Calculated properties

| compound | symmetry | theory | result |
|---|---|---|---|
| MgZn2TeSe2 | Cmc21 | the study of doping limits (r²SCAN+rVV10, against HSE06's band edges) | p-type dopability limit above the valence band edge -0.05 eV; n-type pinning energy below the CBM 0.35 eV; higher of the two doping limits, each measured into the gap from its band edge 0.35 eV |
| CsNdZnTe3 | Cmcm | the study of doping limits (r²SCAN, against HSE06's band edges) | p-type dopability limit above the valence band edge -0.25 eV; n-type pinning energy below the CBM 0.35 eV |
| HfTiS6 | Pm | the study of doping limits (r²SCAN+rVV10, against HSE06's band edges) | p-type dopability limit above the valence band edge -0.45 eV; n-type pinning energy below the CBM -0.67 eV |
| MgGa2Te2Se2 | C2 | the study of doping limits (r²SCAN+rVV10, against HSE06's band edges) | p-type dopability limit above the valence band edge 0.84 eV; n-type pinning energy below the CBM 0.81 eV; doping limit (lesser of n-type and p-type) 0.81 eV |
| CaCd(O2)2 | P21/c | the study of doping limits (r²SCAN, against HSE06's band edges) | p-type dopability limit above the valence band edge -0.70 eV |
| GeS | Pmmn | the study of doping limits (r²SCAN+rVV10, against HSE06's band edges) | p-type dopability limit above the valence band edge -0.41 eV; n-type pinning energy below the CBM -0.34 eV |
| CsAuTe | Pmma | the study of doping limits (r²SCAN, against HSE06's band edges) | p-type dopability limit above the valence band edge -0.05 eV; n-type pinning energy below the CBM 0.37 eV; doping limit (lesser of n-type and p-type) -0.05 eV |
| KNa2Li6Sb3 | Immm | the study of doping limits (r²SCAN, against HSE06's band edges) | p-type dopability limit above the valence band edge -0.61 eV; n-type pinning energy below the CBM 0.84 eV |
| Rb2NiTe2 | C2/m | the study of doping limits (r²SCAN+rVV10, against HSE06's band edges) | p-type dopability limit above the valence band edge -0.89 eV; n-type pinning energy below the CBM 0.53 eV |
| GeSi7 | P-43m | the study of doping limits (r²SCAN+rVV10, against HSE06's band edges) | p-type dopability limit above the valence band edge -1.44 eV; n-type pinning energy below the CBM -1.33 eV |
| ZrSn3O8 | P2/m | the study of doping limits (r²SCAN, against HSE06's band edges) | p-type dopability limit above the valence band edge 0.75 eV; n-type pinning energy below the CBM -1.41 eV |
| LiMgBeInTe4 | I-4 | the study of doping limits (r²SCAN+rVV10, against HSE06's band edges) | p-type dopability limit above the valence band edge 0.75 eV; n-type pinning energy below the CBM 0.93 eV; doping limit (lesser of n-type and p-type) 0.75 eV |
| NaMgZnAlTe4 | Pc | the study of doping limits (r²SCAN, against HSE06's band edges) | p-type dopability limit above the valence band edge 0.90 eV; n-type pinning energy below the CBM 0.68 eV; doping limit (lesser of n-type and p-type) 0.68 eV |
| Cu2MgTiO4 | C2/m | the study of doping limits (r²SCAN, against HSE06's band edges) | p-type dopability limit above the valence band edge 0.31 eV; n-type pinning energy below the CBM 0.78 eV |
| HfSe2Cl2 | C2/m | the study of doping limits (r²SCAN+rVV10, against HSE06's band edges) | p-type dopability limit above the valence band edge -0.67 eV; n-type pinning energy below the CBM -0.02 eV |
| HfRuTe | F-43m | the study of doping limits (r²SCAN+rVV10, against HSE06's band edges) | p-type dopability limit above the valence band edge -0.08 eV; n-type pinning energy below the CBM -0.36 eV |
| Sr2Bi2O7 | Imma | the study of doping limits (r²SCAN, against HSE06's band edges) | p-type dopability limit above the valence band edge 1.41 eV; n-type pinning energy below the CBM -1.48 eV |
| Al4Si13C15PN3 | P3 | the study of doping limits (r²SCAN, against HSE06's band edges) | p-type dopability limit above the valence band edge 0.84 eV; n-type pinning energy below the CBM 0.76 eV; doping limit (lesser of n-type and p-type) 0.76 eV |
| MgTe | P42/mnm | the study of doping limits (r²SCAN, against HSE06's band edges) | p-type dopability limit above the valence band edge 0.31 eV; n-type pinning energy below the CBM 0.00 eV; higher of the two doping limits, each measured into the gap from its band edge 0.31 eV |
| CsGaS2-mC16 | C2/c | the study of doping limits (r²SCAN, against HSE06's band edges) | p-type dopability limit above the valence band edge 0.12 eV |
| BaZn3S4 | P3121 | the study of doping limits (r²SCAN+rVV10, against HSE06's band edges) | p-type dopability limit above the valence band edge 0.16 eV; n-type pinning energy below the CBM 0.37 eV |
| ordered W0.5Mo0.5SeS | P-6m2 | the study of doping limits (r²SCAN+rVV10, against HSE06's band edges) | p-type dopability limit above the valence band edge -1.28 eV |
| Na2Li7As3 | P-3m1 | the study of doping limits (r²SCAN, against HSE06's band edges) | p-type dopability limit above the valence band edge -0.63 eV; n-type pinning energy below the CBM 1.12 eV |
| NaMgScGe2Se6 | P312 | the study of doping limits (r²SCAN+rVV10, against HSE06's band edges) | p-type dopability limit above the valence band edge 1.04 eV; n-type pinning energy below the CBM 0.99 eV; doping limit (lesser of n-type and p-type) 0.99 eV |
| Be3As2 | I-42d | the study of doping limits (r²SCAN, against HSE06's band edges) | p-type dopability limit above the valence band edge -0.52 eV; n-type pinning energy below the CBM 0.86 eV |
| tolovkite (IrSbS) | P213 | the study of doping limits (r²SCAN+rVV10, against HSE06's band edges) | p-type dopability limit above the valence band edge -0.44 eV; n-type pinning energy below the CBM -0.30 eV |
| Cu2GeS3 | Imm2 | the study of doping limits (r²SCAN, against HSE06's band edges) | p-type dopability limit above the valence band edge -0.92 eV; n-type pinning energy below the CBM -0.13 eV |
| chalcopyrite MgSiP2 | I-42d | the study of doping limits (r²SCAN, against HSE06's band edges) | p-type dopability limit above the valence band edge 0.29 eV; n-type pinning energy below the CBM -0.44 eV; higher of the two doping limits, each measured into the gap from its band edge 0.29 eV |
| wurtsalt ZnZrN2 | - | the study of doping limits (r²SCAN, against HSE06's band edges) | p-type dopability limit above the valence band edge 1.19 eV; n-type pinning energy below the CBM 1.01 eV; doping limit (lesser of n-type and p-type) 1.01 eV |
| Hg3In2As4Se12 | P-42c | the study of doping limits (r²SCAN+rVV10, against HSE06's band edges) | p-type dopability limit above the valence band edge 0.74 eV |
| Ca3In2P4 | Pnnm | the study of doping limits (r²SCAN, against HSE06's band edges) | p-type dopability limit above the valence band edge -0.36 eV; n-type pinning energy below the CBM 0.00 eV |
| rhombohedral KNbO3 | - | the study of doping limits (r²SCAN, against HSE06's band edges) | p-type dopability limit above the valence band edge 1.16 eV; n-type pinning energy below the CBM -0.81 eV |